DFT results

According to HSE06, the V-for-Si substitution in the near-interface region of SiO$_{2}$ on polar-oriented 4H-SiC (in 4H-SiC, 1.3 Å from C-face SiO$_{2}$/4H-SiC(000$\bar{1}$) interface 2, site coordinated by 4 C) (remark: one site in one model; one charge is only metastable; includes a wider rearrangement of the stack; not converged with the cell's size) has a vertical level above valence band of 4H-SiC (charge -3 to -2) of 2.85 eV, a relaxation energy after the vertical transition (charge -3 to -2) of 0.51 eV and a mass-weighted displacement ΔQ between the charge states (-2/-3) of 1.3 amu^½ Å.
According to HSE06, the Al$_{2}$O$_{3}$/4H-SiC(0001) interface with one nearby Si atom replaced by C (in 4H-SiC, 0.6 Å from C-face Al$_{2}$O$_{3}$/4H-SiC(000$\bar{1}$) interface 2, site coordinated by 4 C) (remark: one site in one model; includes a wider rearrangement of the stack; this method missed its lab check) has a vertical level above valence band of 4H-SiC (charge +2 to +1) of 2.28 eV, a relaxation energy after the vertical transition (charge +2 to +1) of 0.72 eV, a vertical level above valence band of 4H-SiC (charge +1 to +2) of 0.51 eV, a relaxation energy after the vertical transition (charge +1 to +2) of 1.04 eV and a mass-weighted displacement ΔQ between the charge states (+2/+1) of 1.9 amu^½ Å.